Simulation summary

Within HSE06, Na2ZnF4 (Fd-3m, cubic) is found to have a calculated direct band gap of 7.23 eV.
Experiment gives Co2O3 (hexagonal) a density of 5.18 g/cm³. Within r²SCAN+U, Co2O3 (Pm) is found to have a mass per unit volume of 5.70 g/cm³ and an energy relative to the most stable decomposition products of 174 meV per atom.
UON (F-43m, cubic) was studied in PBEsol, where its maximum local moment m_max equals 0.86 μ_B, its Js equals 0.32 T, its modulus of the electron spin polarization P(EF) equals 93 % and its energy by which FM order is favored over the best competing order equals 36 meV per magnetic atom.
Rb2Hg3Te4 (P42/mcm, tetragonal) was studied in HSE06, where its calculated direct band gap equals 0.91 eV.
TiIrP (P-62m, hexagonal) was studied in r²SCAN, where its mass per unit volume equals 10.78 g/cm³, its energy relative to the most stable decomposition products equals 58 meV per atom, its cohesive energy of the solid equals 6.14 eV atom⁻¹ and its DOS at the Fermi level equals 0.72 per eV per atom.
LaMnSbO (P4/nmm, tetragonal) was studied in a test of r²SCAN's magnetic order (no splitting calculated), where its HSE06 mean altermagnetic band splitting equals 0.000 eV.
rubidium trichloromanganate (RbMnCl3) (P63/mmc, hexagonal) was studied in r²SCAN+U, where its calculated energy gap equals 4.51 eV.
Within r²SCAN, GdPt3B (P4mm, tetragonal) is found to have a mass per unit volume of 15.65 g/cm³, an energy relative to the most stable decomposition products of -60 meV per atom, a cohesive energy of the solid of 6.43 eV atom⁻¹ and a DOS at the Fermi level of 0.15 per eV per atom.
PdSn3 (Cmce, orthorhombic) was studied in r²SCAN, where its B0 equals 73 GPa.
Within r²SCAN, Ti5GeTe2 (I4/mcm, tetragonal) is found to have a calculated energy gap of 0.00 eV.
Within PBE, Gd2ScCu (I4/mmm, tetragonal) is found to have a mass per unit volume of 7.12 g/cm³, an energy relative to the most stable decomposition products of 249 meV per atom, a cohesive energy of the solid of 3.65 eV atom⁻¹ and a DOS at the Fermi level of 0.86 per eV per atom.
VOs2 (Pnma, orthorhombic) was studied in r²SCAN, where its heat of formation equals -0.09 eV atom⁻¹.
Within r²SCAN, Sr2MgMn2P2O2 (I4/mmm, tetragonal) is found to have a V/N of 16.8 Å³/atom.
Within r²SCAN, SrIrIn2 (Cmcm, orthorhombic) is found to have a mass per unit volume of 8.71 g/cm³, an energy relative to the most stable decomposition products of -46 meV per atom, a cohesive energy of the solid of 3.96 eV atom⁻¹ and a DOS at the Fermi level of 0.49 per eV per atom.
TlMoCl6 (R-3m, rhombohedral) was studied in r²SCAN+U+rVV10, where its heat of formation equals -0.98 eV atom⁻¹.
SrCoMnThO6 (P-1, triclinic) was studied in r²SCAN+U, where its magnetic moment equals 0.60 μ_B/atom.
Experimentally, Cr2S3 (P-31c) has a density of 3.87 g/cm³ (hexagonal). Experimentally, Cr2S3 (phase not stated) has a cohesive energy of 4.05 eV per atom (heats of formation). trigonal chromic sulfide was studied in r²SCAN+rVV10, where its mass per unit volume equals 3.93 g/cm³, its energy relative to the most stable decomposition products equals -53 meV per atom and its cohesive energy of the solid equals 4.40 eV atom⁻¹.
In the lab, KCu3S2 (C2/m) shows a density of 4.46 g/cm³ (CsAg3S2 type, X-ray density, X-ray diffraction). Within r²SCAN+rVV10, KCu3S2 (C2/m, monoclinic) is found to have a mass per unit volume of 4.68 g/cm³, an energy relative to the most stable decomposition products of 12 meV per atom and a cohesive energy of the solid of 3.82 eV atom⁻¹.
Within r²SCAN, NiZr2NbTe6 (P-1, triclinic) is found to have a magnetic moment of 0.00 μ_B/atom.
Ba3Bi2Si3O12 (P-3, trigonal) was studied in an optimally tuned hybrid (PBE-based), where its optimally tuned αSR equals 29.9 % and its Wannier spread Ω of the orbital used for tuning equals 1.13 Å².
Within r²SCAN, quaternary Heusler MnCoNiGa is found to have a V/N of 11.8 Å³/atom.
Within PBE, potassium hexahydridosilicate (K2SiH6) (Fm-3m, cubic) is found to have a mass per unit volume of 1.54 g/cm³, an energy relative to the most stable decomposition products of -55 meV per atom and a cohesive energy of the solid of 2.39 eV atom⁻¹.
Zr2Be2Te (R-3m, rhombohedral) was studied in rev-vdW-DF2, where its heat of formation equals -0.48 eV atom⁻¹.
Cs2KLaAs2 (Ibam) was studied in r²SCAN, where its V/N equals 41.9 Å³/atom.
ThMnCoAs2 (I4/mmm) was studied in r²SCAN, where its V/N equals 17.8 Å³/atom.
CsSiCl3 (Pm-3m) was studied in r²SCAN+rVV10, where its V/N equals 27.0 Å³/atom.
Within r²SCAN, rock-salt holmium monotelluride is found to have a G of 25 GPa and a Young's modulus of elasticity of 67 GPa.
Experiment gives RbH2PO4 (I-42d) a density of 2.805 g/cm³ (single crystal). ferroelectric rubidium dihydrogen orthophosphate was studied in r²SCAN+rVV10, where its mass per unit volume equals 2.94 g/cm³, its energy relative to the most stable decomposition products equals -16 meV per atom and its cohesive energy of the solid equals 4.55 eV atom⁻¹.
Within r²SCAN+rVV10, Tl2PdI2Cl4 (I4/mmm) is found to have a magnetic moment of 0.00 μ_B/atom.
Measurements on CeNi5 (P6/mmm) find a density of 8.75 g/cm³ (CaCu5 type, X-ray density from lattice constants). CeNi5 (P6/mmm, hexagonal) was studied in PBE, where its mass per unit volume equals 8.70 g/cm³, its energy relative to the most stable decomposition products equals -41 meV per atom, its cohesive energy of the solid equals 5.04 eV atom⁻¹ and its DOS at the Fermi level equals 0.96 per eV per atom.
LiNiMn3F12 (Fdd2, orthorhombic) was studied in r²SCAN+U, where its mass per unit volume equals 3.76 g/cm³.
TiNb4SiB2 (I4/mcm, tetragonal) was studied in r²SCAN, where its mass per unit volume equals 7.00 g/cm³, its cohesive energy of the solid equals 6.64 eV atom⁻¹ and its DOS at the Fermi level equals 0.67 per eV per atom.